{"formula": "substrate-free (010) film of beta-Ga2O3 (C2/m) made up of 5 cationic layers", "case": "12.2 x 3.0 x 5.8 Å reference cell for hkl, uncovered surfaces", "xc": "r²SCAN+rVV10", "remark": "not checked against measurements; it may have no barrier to the lower form; only metastable", "effective coordination number (ECN) in cation layer 1, counting from the face with higher E_vac": 3.5, "effective coordination number (ECN) in cation layer 2, counting from the face with higher E_vac": 4.3, "effective coordination number (ECN) in cation layer 3, counting from the face with higher E_vac": 4.9, "effective coordination number (ECN) in cation layer 4, counting from the face with higher E_vac": 4.7, "effective coordination number (ECN) in cation layer 5, counting from the face with higher E_vac": 3.4}
{"formula": "HF2⁻-induced Si–Si cleavage of SiH2(OH)-SiH2SiH3 in water (cluster model for Si)", "case": "explicit solvation by 3 further H2O, 1 mol dm⁻³ etchant, by an associative mechanism", "xc": "ωB97M-V/SMD//B3LYP-D4", "remark": "this method missed its lab check", "electronic energy ΔE of the prereaction complex referenced to the free reactants [kJ mol⁻¹]": -37.0, "electronic energy of the first transition state (Si-F bond formation) relative to the separated reactants [kJ mol⁻¹]": -11.4, "electronic energy of the first intermediate (adduct) relative to the separated reactants [kJ mol⁻¹]": -30.7, "ΔEel(TS2, Si–Si cleavage) vs. separated reactants [kJ mol⁻¹]": -8.2, "electronic energy ΔE of intermediate 2 (after bond scission, with a new group bound to the centre) referenced to the free reactants [kJ mol⁻¹]": -22.3, "electronic energy of TS3 (2 H transfers) relative to the separated reactants [kJ mol⁻¹]": -1.3}
{"formula": "AlN", "sg": "P63mc", "case": "wurtzite structure, under a constant hydrostatic pressure of 8 GPa, in tension along [2-1-10], other stresses relaxed, stress and strain counted from the hydrostatic state", "xc": "DFT (r2SCAN)", "d_min(Al–N) at peak stress (neighbor pairs of the unstrained lattice) [Å]": 1.88, "largest separation of initially neighbouring aluminum and nitrogen atoms at the highest stress reached [Å]": 1.93}
{"formula": "amorphous InGaZnO4", "case": "O atom (bonded to 2 In and 1 Ga; 3.34 Å from the defect) at an O vacancy holding one H (charge -1; as H on metal; the missing O was bonded to 3 In and 1 Ga; nearest metals Ga at 1.5 Å, Zn at 1.9 Å, Ga at 2.2 Å, Zn at 3.2 Å and Ga at 3.3 Å)", "xc": "DFT (r2SCAN)", "remark": "not checked against measurements; a learned potential made the glass; metals trap two of the electrons, and in HSE06 such forms are almost never as stable as charge +1; without the cell's charged background, about 0.2 eV higher per unit of positive charge; with the core hole its sign may differ", "initial-state oxygen 1s core-electron binding energy minus its mean value in the film without defects [eV]": -0.01, "initial-state contribution to the O 1s binding energy shift, referenced to the same atom with no defect present [eV]": -0.18}